DFT results

When a BiScO3/BaZrO3 heterostructure grown on LaInO3(001) is calculated with a dielectric-dependent hybrid + SOC (remark: this method failed a lab check: barrier for electrons), the conduction band offset of BaZrO3 with respect to BiScO3 is 1.021 eV.
We ran HSE06 + SOC on InAs0.5P0.5/In0.875Ga0.125P on InP(001) and found that its conduction band offset of In0.875Ga0.125P with respect to InAs0.5P0.5 is 0.238 eV, its valence band offset of InAs0.5P0.5 with respect to In0.875Ga0.125P is 0.273 eV, its calculated band gap Eg of InAs0.5P0.5 is 0.834 eV and its calculated band gap Eg of In0.875Ga0.125P is 1.345 eV.
We ran a dielectric-dependent hybrid + SOC on a LaGaxSc1−xO3 (x = 0.5)/YScO3 heterostructure grown on YScO3(001) (remark: this method failed a lab check: barrier for electrons) and found that its conduction band offset of YScO3 with respect to LaGa0.5Sc0.5O3 is 0.063 eV.
We ran HSE06 + SOC on a GaAs1−xPx (x = 0.6875)/AlxGa1−xP (x = 0.375) heterostructure grown on GaP(110) and found that its conduction band offset of Al0.375Ga0.625P with respect to GaAs0.3125P0.6875 is -0.168 eV, its valence band offset of GaAs0.3125P0.6875 with respect to Al0.375Ga0.625P is 0.500 eV, its calculated band gap Eg of GaAs0.3125P0.6875 is 1.878 eV and its calculated band gap Eg of Al0.375Ga0.625P is 2.210 eV.
We ran HSE06 + SOC on an InAs1−xPx (x = 0.5)/InP heterostructure grown on InAs0.25P0.75(001) and found that its conduction band offset of InP with respect to InAs0.5P0.5 is 0.228 eV, its valence band offset of InAs0.5P0.5 with respect to InP is 0.242 eV, its calculated band gap Eg of InAs0.5P0.5 is 0.825 eV and its calculated band gap Eg of InP is 1.295 eV.
When an InAs1−xPx (x = 0.1875)/InAs1−xPx (x = 0.3125) heterostructure grown on GaSb(001) is calculated with HSE06 + SOC, the conduction band offset of InAs0.6875P0.3125 with respect to InAs0.8125P0.1875 is 0.054 eV, the valence band offset of InAs0.8125P0.1875 with respect to InAs0.6875P0.3125 is 0.025 eV, the calculated band gap Eg of InAs0.8125P0.1875 is 0.393 eV and the calculated band gap Eg of InAs0.6875P0.3125 is 0.472 eV.
When AlAs0.875P0.125/GaAs0.75P0.25 on GaAs(001) is calculated with HSE06 + SOC, the conduction band offset of GaAs0.75P0.25 with respect to AlAs0.875P0.125 is 0.096 eV, the valence band offset of AlAs0.875P0.125 with respect to GaAs0.75P0.25 is -0.563 eV, the calculated band gap Eg of AlAs0.875P0.125 is 1.974 eV and the calculated band gap Eg of GaAs0.75P0.25 is 1.506 eV.
We ran HSE06 + SOC on an In0.5Al0.5As0.375Sb0.625/InAs heterostructure grown on InAs(001) and found that its conduction band offset of InAs with respect to In0.5Al0.5As0.375Sb0.625 is -0.979 eV, its valence band offset of In0.5Al0.5As0.375Sb0.625 with respect to InAs is 0.284 eV, its calculated band gap Eg of In0.5Al0.5As0.375Sb0.625 is 0.995 eV and its calculated band gap Eg of InAs is 0.300 eV.
When Sr0.5Pb0.5SnO3/BiSc0.5Y0.5O3 on BiSc0.5Y0.5O3(001) is calculated with a dielectric-dependent hybrid + SOC (remark: this method failed a lab check: barrier for electrons), the conduction band offset of BiSc0.5Y0.5O3 with respect to Sr0.5Pb0.5SnO3 is 0.841 eV.
When an InAs1−xPx (x = 0.9375)/AlAs1−xSbx (x = 0.5) heterostructure grown on InP(001) is calculated with HSE06 + SOC, the conduction band offset of AlAs0.5Sb0.5 with respect to InAs0.0625P0.9375 is 0.648 eV, the valence band offset of InAs0.0625P0.9375 with respect to AlAs0.5Sb0.5 is -0.391 eV, the calculated band gap Eg of InAs0.0625P0.9375 is 1.309 eV and the calculated band gap Eg of AlAs0.5Sb0.5 is 1.566 eV.
When GaAs0.875P0.125/In0.3125Al0.5625Ga0.125P on GaAs(001) is calculated with HSE06 + SOC, the conduction band offset of In0.3125Al0.5625Ga0.125P with respect to GaAs0.875P0.125 is -0.007 eV, the valence band offset of GaAs0.875P0.125 with respect to In0.3125Al0.5625Ga0.125P is 0.689 eV, the calculated band gap Eg of GaAs0.875P0.125 is 1.401 eV and the calculated band gap Eg of In0.3125Al0.5625Ga0.125P is 2.083 eV.
We ran a dielectric-dependent hybrid + SOC on a SrxPb1−xGeO3 (x = 0.5)/SrTiO3 heterostructure grown on Sr0.5Pb0.5GeO3(001) (remark: this method failed a lab check: barrier for electrons) and found that its conduction band offset of SrTiO3 with respect to Sr0.5Pb0.5GeO3 is 1.626 eV.
We ran HSE06 + SOC on a Zn0.9375Mg0.0625S0.25Te0.75/Zn0.6875Cd0.3125S0.125Se0.625Te0.25 heterostructure grown on InP(001) and found that its conduction band offset of Zn0.6875Cd0.3125S0.125Se0.625Te0.25 with respect to Zn0.9375Mg0.0625S0.25Te0.75 is -0.564 eV, its valence band offset of Zn0.9375Mg0.0625S0.25Te0.75 with respect to Zn0.6875Cd0.3125S0.125Se0.625Te0.25 is 0.365 eV, its calculated band gap Eg of Zn0.9375Mg0.0625S0.25Te0.75 is 1.833 eV and its calculated band gap Eg of Zn0.6875Cd0.3125S0.125Se0.625Te0.25 is 1.634 eV.
We ran HSE06 + SOC on a ZnSe/ZnxCd1−xS (x = 0.4375) heterostructure grown on ZnSe(001) and found that its conduction band offset of Zn0.4375Cd0.5625S with respect to ZnSe is -0.453 eV, its valence band offset of ZnSe with respect to Zn0.4375Cd0.5625S is 0.643 eV, its calculated band gap Eg of ZnSe is 2.323 eV and its calculated band gap Eg of Zn0.4375Cd0.5625S is 2.514 eV.
We ran HSE06 + SOC on an InxAl1−xP (x = 0.625)/GaAs heterostructure grown on GaAs(110) and found that its conduction band offset of GaAs with respect to In0.625Al0.375P is -0.179 eV, its valence band offset of In0.625Al0.375P with respect to GaAs is -0.595 eV, its calculated band gap Eg of In0.625Al0.375P is 2.078 eV and its calculated band gap Eg of GaAs is 1.304 eV.
When an AlAs/AlxGa1−xAs (x = 0.6875) heterostructure grown on Al0.6875Ga0.3125As(001) is calculated with HSE06 + SOC, the conduction band offset of Al0.6875Ga0.3125As with respect to AlAs is 0.170 eV, the valence band offset of AlAs with respect to Al0.6875Ga0.3125As is -0.188 eV, the calculated band gap Eg of AlAs is 1.986 eV and the calculated band gap Eg of Al0.6875Ga0.3125As is 1.968 eV.